Simulation summary

| formula | space group | method | remark | result |
|---|---|---|---|---|
| AlInSc5N7 | R3m, #160 | GGA-PBEsol | - | elastic Debye temperature 782.7 K |
| AlSc2N3 | C2/m, #12 | PET-OMAD-S (machine-learned potential) | - | shear modulus (Hill average) 159.4 GPa; Young's modulus (Hill average) 382.0 GPa; Poisson's ratio (Hill average) 0.198; longitudinal speed of sound in a polycrystal 9.939 km/s; transverse speed of sound in a polycrystal 6.099 km/s; elastic Debye temperature 922.3 K |
| Bi2Se2ICl | Cm, #8 | rVV10 | - | hole mass (harmonic mean over directions) 0.749 m_e; shear modulus (Hill average) 11.51 GPa; Young's modulus (Hill average) 29.47 GPa; highest zone-centre vibration of the computed cell 183.4 cm⁻¹; energy of mixing from BiSeI and BiSeCl in the P63mc structure 8.963 meV/atom; Poisson's ratio (Hill average) 0.280 |
| SnNi3La2 | P-6m2, #187 | r2SCAN meta-GGA | - | calculated band gap 0.0 eV |
| Sc3N2 | P-3m1, #164 | HSE06 hybrid DFT | - | density of states within about 0.2 eV of the Fermi level 0.259 states/eV per atom; shear modulus (Hill average) 85.43 GPa; Young's modulus (Hill average) 211.2 GPa; elastic constant C11 321.2 GPa; elastic constant C12 76.58 GPa; elastic constant C13 42.74 GPa |
| MoNb2ZrS8 | P3m1, #156 | DFT-LDA | doubtful | volume 19 Å³ per atom |
| CaMg2Al2Se6 | P1 | HSE06 hybrid DFT | - | energy of formation -1.3 eV per atom |
| HgNa2Te | Fm-3m, #225 | HSE06 hybrid DFT | - | calculated band gap 1.2 eV |
| Al3PdZr2 | R-3m, #166 | WC | - | density of states within about 0.2 eV of the Fermi level 0.994 states/eV per atom |
| Pt2SrBaGe6 | Amm2, #38 | r2SCAN meta-GGA | - | density of states within about 0.2 eV of the Fermi level 0.319 states/eV per atom |
| In2Pb2STe4 | R3m, #160 | rVV10 | - | lowest optical phonon at the zone centre (negative if imaginary) 13.95 cm⁻¹ |
| In2CdPd9 | P-3m1, #164 | SevenNet-0 (machine-learned potential) | - | volume 17 Å³ per atom |
| YScCO | P63mc | GGA-PBEsol | - | volume 15 Å³ per atom |
| Ga3AgBa | I-4m2, #119 | GGA-PBEsol | - | volume 22 Å³ per atom |
| Be2SeTe | I-42d, #122 | GGA-PBEsol | - | bulk modulus 69 GPa |
| Sc2S2Se | Immm, #71 | r2SCAN meta-GGA | - | transverse speed of sound in a polycrystal 3.349 km/s; elastic Debye temperature 389.5 K |